crystal & case & theory & remark & result \\
\hline
amorphous InGaZnO4 & O atom (bonded to 1 In, 1 Ga and 1 Zn; to 1 In, 1 Ga and 2 Zn without the defect; 3.29 Å from the defect) at interstitial H (charge +1; as a hydroxyl; nearest metals Ga at 2.4 Å, Zn at 2.4 Å, Zn at 2.5 Å, Zn at 2.8 Å and Ga at 2.9 Å) & DFT-r2SCAN & such values missed their lab check; a learned potential made the glass & quadrupole coupling C_Q of ¹⁷O 5.43 MHz; field-gradient asymmetry η 0.36 \\
amorphous In-Ga-Zn oxide (In:Ga:Zn = 4:2:3) & O atom (bonded to 3 In and 1 Zn at 2.10 to 2.17 Å), defect-free, quenched sample 3 & LAK on r²SCAN geometries & such values missed their lab check; a learned potential made the glass & quadrupole coupling C_Q of ¹⁷O 2.54 MHz \\
amorphous multicomponent oxide with In, Ga and Zn cations in a mole ratio of 2:1:1 & O atom (bonded to 1 In, 1 Ga and 2 Zn at 1.81 to 2.55 Å), defect-free, quenched sample 5 & r²SCAN with semicore states & such values missed their lab check; a learned potential made the glass & quadrupole coupling C_Q of ¹⁷O -4.60 MHz \\
amorphous In-Ga mixed oxide with a molar In-to-Ga ratio of 2:1 & O atom (bonded to 3 In and 1 Ga at 1.95 to 2.30 Å), defect-free, quenched sample 1 & r²SCAN with semicore states & such values missed their lab check; a learned potential made the glass & quadrupole coupling C_Q of ¹⁷O -1.35 MHz \\
amorphous In-Zn mixed oxide with a molar In-to-Zn ratio of 2:1 & O atom (bonded to 2 In and 2 Zn; 3.09 Å from the defect) at an O vacancy holding one H (charge +1; as H on metal; the missing O was bonded to 2 In and 2 Zn; nearest metals In at 2.1 Å, Zn at 2.2 Å, Zn at 2.6 Å, In at 2.6 Å and Zn at 3.3 Å) & LAK on r²SCAN geometries & such values missed their lab check; a learned potential made the glass & quadrupole coupling C_Q of ¹⁷O -1.91 MHz \\
amorphous multicomponent oxide with In, Ga and Zn cations in a mole ratio of 3:2:1 & O atom (bonded to 4 In; 3.88 Å from the defect) at an O vacancy holding one H (charge -1; as H on metal; the missing O was bonded to 2 In and 2 Ga; nearest metals Ga at 2.0 Å, In at 2.1 Å, In at 2.2 Å, Ga at 2.2 Å and In at 3.5 Å) & DFT-r2SCAN & such values missed their lab check; a learned potential made the glass; metals trap two of the electrons, and in HSE06 such forms are almost never as stable as charge +1 & quadrupole coupling C_Q of ¹⁷O 1.65 MHz; field-gradient asymmetry η 0.58 \\
amorphous multicomponent oxide with In, Ga and Zn cations in a mole ratio of 3:1:2 & O atom (bonded to 2 In and 1 Zn; 3.09 Å from the defect) at an O vacancy holding two H (charge +2; as one H on metal and a hydroxyl; the missing O was bonded to 4 In; nearest metals In at 2.0 Å, In at 2.2 Å, In at 2.3 Å, In at 2.5 Å and Ga at 3.5 Å) & LAK on r²SCAN geometries & such values missed their lab check; a learned potential made the glass; includes a lasting rearrangement of the glass & quadrupole coupling C_Q of ¹⁷O 5.05 MHz \\
amorphous multicomponent oxide with In, Ga and Zn cations in a mole ratio of 1:3:2 & O atom (bonded to 1 In, 2 Ga and 1 Zn at 1.96 to 2.19 Å), defect-free, quenched sample 5 & LAK on r²SCAN geometries & such values missed their lab check; a learned potential made the glass & quadrupole coupling C_Q of ¹⁷O -1.39 MHz \\
amorphous In-Zn oxide (In:Zn = 1:1) & O atom (bonded to 3 In and 1 Zn; 3.65 Å from the defect) at an O vacancy holding one H (charge -1; as H on metal; the missing O was bonded to 4 In; nearest metals In at 1.9 Å, In at 2.1 Å, In at 2.3 Å, In at 2.6 Å and Zn at 3.1 Å) & DFT-r2SCAN & such values missed their lab check; a learned potential made the glass; it may ionize in a larger cell; metals trap two of the electrons, and in HSE06 such forms are almost never as stable as charge +1 & quadrupole coupling C_Q of ¹⁷O 3.43 MHz; field-gradient asymmetry η 0.01 \\
amorphous multicomponent oxide with In, Ga and Zn cations in a mole ratio of 4:1:1 & O atom (bonded to 2 In and 1 Zn at 1.92 to 2.09 Å), defect-free, quenched sample 2 & HSE06 on r²SCAN geometries & such values missed their lab check; a learned potential made the glass & quadrupole coupling C_Q of ¹⁷O 4.45 MHz \\
amorphous multicomponent oxide with In, Ga and Zn cations in a mole ratio of 5:1:6 & O atom (bonded to 3 In and 1 Zn at 2.06 to 2.20 Å), defect-free, quenched sample 2 & r²SCAN with semicore states & such values missed their lab check; a learned potential made the glass & quadrupole coupling C_Q of ¹⁷O -1.94 MHz \\
amorphous In-Ga-Zn oxide (In:Ga:Zn = 1:1:2) & O atom (bonded to 2 Ga and 1 Zn; 2.93 Å from the defect) at an O vacancy (charge 0; the missing O was bonded to 2 Ga and 1 Zn; nearest metals Ga at 1.6 Å, Ga at 1.6 Å, Zn at 2.4 Å, Zn at 3.2 Å and Zn at 3.6 Å) & DFT-r2SCAN & such values missed their lab check; a learned potential made the glass & quadrupole coupling C_Q of ¹⁷O 4.58 MHz; field-gradient asymmetry η 0.64 \\
amorphous Ga-Zn mixed oxide with a molar Ga-to-Zn ratio of 2:1 & O atom (bonded to 2 Ga and 2 Zn at 1.83 to 2.49 Å), defect-free, quenched sample 2 & HSE06 on r²SCAN geometries & such values missed their lab check; a learned potential made the glass & quadrupole coupling C_Q of ¹⁷O -4.10 MHz \\
amorphous In-Ga oxide (In:Ga = 1:1) & O atom (bonded to 1 In and 2 Ga; to 2 In and 1 Ga without the defect; 3.49 Å from the defect) at interstitial H (charge -1; as H on metal; nearest metals Ga at 1.5 Å, In at 1.9 Å, In at 3.1 Å, Ga at 3.2 Å and Ga at 3.2 Å) & LAK on r²SCAN geometries & such values missed their lab check; a learned potential made the glass; usually not the lowest form at this charge & quadrupole coupling C_Q of ¹⁷O 4.85 MHz \\
amorphous multicomponent oxide with In, Ga and Zn cations in a mole ratio of 1:2:1 & O atom (bonded to 1 In, 2 Ga and 1 Zn; 2.72 Å from the defect) at interstitial H (charge -1; as a hydroxyl; nearest metals In at 2.5 Å, In at 2.6 Å, In at 2.6 Å, Ga at 2.9 Å and In at 3.0 Å) & DFT-r2SCAN & such values missed their lab check; a learned potential made the glass; it may ionize in a larger cell; metals trap two of the electrons, and in HSE06 such forms are almost never as stable as charge +1; includes a lasting rearrangement of the glass & quadrupole coupling C_Q of ¹⁷O 3.22 MHz; field-gradient asymmetry η 0.68 \\
amorphous In-Ga-Zn oxide (In:Ga:Zn = 5:1:3) & O atom (bonded to 3 In and 1 Zn at 2.06 to 2.23 Å), defect-free, quenched sample 4 & r²SCAN with semicore states & such values missed their lab check; a learned potential made the glass; the sign means little, as η is near 1 & quadrupole coupling C_Q of ¹⁷O 1.07 MHz \\